Simulation summary

With r2SCAN+rVV10, we obtain for InSb-I a Vickers hardness (empirical estimate) of 3.374 GPa, a longitudinal speed of sound in a polycrystal of 3.630 km/s, a transverse speed of sound in a polycrystal of 1.989 km/s and an elastic Debye temperature of 202.3 K. Experiment gives it a Knoop hardness of 223 kgf/mm² (zincblende, 300 K), a longitudinal speed of sound of 3.7 km/s, a transverse speed of sound of 1.91 km/s (293 K) and a Debye temperature of 205 K.